Formula  Space group  Theory  Heat of formation [eV atom⁻¹]
monoclinic Ba3Sr2CaS6  C2/m  r2SCAN+rVV10  -2.44
Rb2Al2O(OH)6  Aea2  r2SCAN  -1.90
BiInS2  P21/m  r2SCAN+rVV10  -0.42
Mg5Zn3  Cmmm  r2SCAN  -0.04
orthorhombic Y7CoSe5  Cmc2_1  r2SCAN  -1.56
hexagonal LuIr3B2  P6/mmm  r2SCAN  -0.73
CsAg2PSe4  I222  r2SCAN+rVV10  -0.46
trigonal ordered Cs1.5K0.5NaAs  P3m1  r2SCAN+rVV10  -0.49
tetragonal ordered YZn2Ga1.5Al0.5  P-4m2  r2SCAN  -0.50
tetragonal Cs2Ce(AsO4)2  I4_1/amd  r2SCAN  -2.15
monoclinic CoSn2Br6  C2/c  r2SCAN+U+rVV10  -0.71
cubic Nb6CoGa  Pm-3  r2SCAN  -0.13
tetragonal CaZn11  I4_1/amd  r2SCAN  -0.20
tetragonal NbNi4Ge2  P4_2/mnm  r2SCAN  -0.28
monoclinic Na2LaNpO6  P2_1/c  r2SCAN  -2.77
hexagonal RbNaAuH3  P6_3/mmc  r2SCAN  -0.23